Au₂Nb (I4/mmm)
functional: r2SCAN+SOC
near-Fermi-level density of states (DOS, window half-width ≈ 0.2 eV): 0.582 states/eV per atom

hcp Cd (P63/mmc), at 1.5 GPa
functional: PBEsol
near-Fermi-level density of states (DOS, window half-width ≈ 0.2 eV): 0.218 states/eV per atom
mean Fermi speed: 14.21 10⁵ m/s
ħω_p (directional average): 8.086 eV
in-plane Drude plasma frequency: 7.768 eV
free-carrier plasma energy in the c direction: 8.686 eV
ρ0λ averaged over transport directions: 11.91 10⁻¹⁶ Ω m²

Ga₂FeTe₄ (P-42m), -2.4% [001] uniaxial strain
functional: PBEsol
remark: not the ground state
near-Fermi-level density of states (DOS, window half-width ≈ 0.2 eV): 0.462 states/eV per atom
spin polarisation near the Fermi level: -60.64 %
largest single-site spin moment (m_max): 3.054 Bohr magnetons
strain energy per atom: 1.792 meV/atom
longitudinal stress in uniaxial tension (+) or compression (−): -0.772 GPa

NiTa (P4/nmm)
functional: HSE12s
near-Fermi-level density of states (DOS, window half-width ≈ 0.2 eV): 0.429 states/eV per atom
mean Fermi speed: 5.092 10⁵ m/s

Sn₅CoLa (P4/mmm)
functional: HSE06
near-Fermi-level density of states (DOS, window half-width ≈ 0.2 eV): 0.502 states/eV per atom
Voigt–Reuss–Hill shear modulus: 35.47 GPa
E_Hill: 91.63 GPa
elastic tensor component C11: 118.4 GPa
elastic tensor component C12: 57.33 GPa
elastic tensor component C13: 42.86 GPa

Yb₂O₂Se (P-3m1)
functional: r2SCAN
near-Fermi-level density of states (DOS, window half-width ≈ 0.2 eV): 3.561 states/eV per atom

SnWS₂Se₂ (P-3m1)
functional: LDA
near-Fermi-level density of states (DOS, window half-width ≈ 0.2 eV): 0.249 states/eV per atom

MoW₂Ti₂Ta (Amm2)
functional: PBEsol
near-Fermi-level density of states (DOS, window half-width ≈ 0.2 eV): 1.067 states/eV per atom
Voigt–Reuss–Hill shear modulus: 77.66 GPa
E_Hill: 207.9 GPa
ħω_p (directional average): 5.709 eV
ρ0λ averaged over transport directions: 7.206 10⁻¹⁶ Ω m²
ν_VRH: 0.339

Ru3As2 (P-3m1), on the lattice of Ru3P2
functional: r2SCAN
near-Fermi-level density of states (DOS, window half-width ≈ 0.2 eV): 0.459 states/eV per atom

Ag₂AsS₃ (Imm2), -3% (100) biaxial strain
functional: LDA
remark: doubtful: the average over energy may be far from the value at the Fermi level itself, and can even change the other way
near-Fermi-level density of states (DOS, window half-width ≈ 0.2 eV): 0.535 states/eV per atom

Al₂Ni₃Ca (P6/mmm), external pressure of 8 GPa
functional: PBEsol
remark: doubtful
near-Fermi-level density of states (DOS, window half-width ≈ 0.2 eV): 0.380 states/eV per atom

VCdAg₂Te₄ (I-42m), [001] axis strained by -1.5%, remaining dimensions unchanged
functional: HSE06
near-Fermi-level density of states (DOS, window half-width ≈ 0.2 eV): 0.283 states/eV per atom
spin polarisation near the Fermi level: 63.73 %
largest single-site spin moment (m_max): 1.985 Bohr magnetons
strain energy per atom: 1.192 meV/atom
longitudinal stress in uniaxial tension (+) or compression (−): -0.789 GPa

CsCl-type PdMn, +2% biaxial strain parallel to (110), zero out-of-plane strain
functional: r2SCAN+rVV10
remark: not the ground state
near-Fermi-level density of states (DOS, window half-width ≈ 0.2 eV): 0.517 states/eV per atom
spin polarisation near the Fermi level: -44.00 %
largest single-site spin moment (m_max): 4.292 Bohr magnetons
expt.: unstrained PdMn (P4/mmm): ordered moment = 4.4 μB (for Mn, neutron diffraction)

Ta2V2WMo (P4mm), on the lattice of Ta2V2WCr
functional: LDA (VWN)
near-Fermi-level density of states (DOS, window half-width ≈ 0.2 eV): 0.994 states/eV per atom

Al₃Rh₂Nb (P4/mmm), +2% (001) biaxial strain
functional: PBEsol
near-Fermi-level density of states (DOS, window half-width ≈ 0.2 eV): 0.413 states/eV per atom
strain energy per atom: 9.495 meV/atom
average in-plane normal stress (+ tensile, − compressive): 5.202 GPa

Ag₃Mg (I4/mmm)
functional: r2SCAN+D3(BJ)
near-Fermi-level density of states (DOS, window half-width ≈ 0.2 eV): 0.267 states/eV per atom
mean Fermi speed: 13.64 10⁵ m/s

Ru₂Nb₂CN (Imm2)
functional: PBEsol
near-Fermi-level density of states (DOS, window half-width ≈ 0.2 eV): 0.772 states/eV per atom
ħω_p (directional average): 3.212 eV
ρ0λ averaged over transport directions: 11.73 10⁻¹⁶ Ω m²

InCu₂Sb₂ (P-3m1), in the unit cell of Zn₂InSb₂
functional: r2SCAN
near-Fermi-level density of states (DOS, window half-width ≈ 0.2 eV): 0.460 states/eV per atom
ħω_p (directional average): 5.619 eV
in-plane Drude plasma frequency: 5.812 eV
free-carrier plasma energy in the c direction: 5.212 eV
ρ0λ averaged over transport directions: 13.42 10⁻¹⁶ Ω m²
bulk resistivity × MFP, basal plane: 12.45 10⁻¹⁶ Ω m²

CdMn₂Si (P4/mmm)
functional: AM05
near-Fermi-level density of states (DOS, window half-width ≈ 0.2 eV): 0.614 states/eV per atom
mean Fermi speed: 3.482 10⁵ m/s
spin polarisation near the Fermi level: -44.06 %
largest single-site spin moment (m_max): 2.197 Bohr magnetons

VS2 (R3m), -2.4% uniaxial strain along [1-100]
functional: r2SCAN+D3(BJ)
near-Fermi-level density of states (DOS, window half-width ≈ 0.2 eV): 0.210 states/eV per atom
mean Fermi speed: 1.584 10⁵ m/s
spin polarisation near the Fermi level: -67.51 %
largest single-site spin moment (m_max): 0.936 Bohr magnetons
strain energy per atom: 5.331 meV/atom
longitudinal stress in uniaxial tension (+) or compression (−): -4.101 GPa

PbMoY (P4/nmm)
functional: r2SCAN+rVV10
near-Fermi-level density of states (DOS, window half-width ≈ 0.2 eV): 1.001 states/eV per atom

Ti5Co (P4/mmm)
functional: r2SCAN
near-Fermi-level density of states (DOS, window half-width ≈ 0.2 eV): 1.121 states/eV per atom
spin polarisation near the Fermi level: 0.82 %
largest single-site spin moment (m_max): 1.211 Bohr magnetons

Ni2B (P63/mmc), on the lattice of Pt2B
functional: PBEsol
near-Fermi-level density of states (DOS, window half-width ≈ 0.2 eV): 0.734 states/eV per atom

MgRh2In (Fm-3m)
functional: HSE06
near-Fermi-level density of states (DOS, window half-width ≈ 0.2 eV): 0.249 states/eV per atom
mean Fermi speed: 9.641 10⁵ m/s

VInO₂ (R-3m), shear strain of +3% between the [0001] and [1-100] directions
functional: PBEsol
near-Fermi-level density of states (DOS, window half-width ≈ 0.2 eV): 0.811 states/eV per atom
mean Fermi speed: 2.062 10⁵ m/s
spin polarisation near the Fermi level: 83.16 %
largest single-site spin moment (m_max): 1.353 Bohr magnetons
strain energy per atom: 0.871 meV/atom
shear stress: 0.683 GPa

HfWS₄ (P-6m2), in the unit cell of WMoS₄
functional: LDA
near-Fermi-level density of states (DOS, window half-width ≈ 0.2 eV): 0.166 states/eV per atom

SnRu (P6₃/mmc)
functional: BEEF-vdW
near-Fermi-level density of states (DOS, window half-width ≈ 0.2 eV): 0.844 states/eV per atom
mean Fermi speed: 4.453 10⁵ m/s

PdNiCo (Imm2)
functional: HSE06
near-Fermi-level density of states (DOS, window half-width ≈ 0.2 eV): 0.316 states/eV per atom
spin polarisation near the Fermi level: -29.52 %
largest single-site spin moment (m_max): 2.377 Bohr magnetons

ZrAu3 (P63/mmc)
functional: PBEsol
near-Fermi-level density of states (DOS, window half-width ≈ 0.2 eV): 0.664 states/eV per atom

Ga₄Zn₂YCa (Amm2)
functional: HISS
near-Fermi-level density of states (DOS, window half-width ≈ 0.2 eV): 0.267 states/eV per atom

Ru₂TaZr (P4/mmm)
functional: PBEsol
near-Fermi-level density of states (DOS, window half-width ≈ 0.2 eV): 0.823 states/eV per atom
mean Fermi speed: 3.401 10⁵ m/s

CsCl-type LaIn (Pm-3m)
functional: r2SCAN-L
near-Fermi-level density of states (DOS, window half-width ≈ 0.2 eV): 0.522 states/eV per atom
mean Fermi speed: 3.699 10⁵ m/s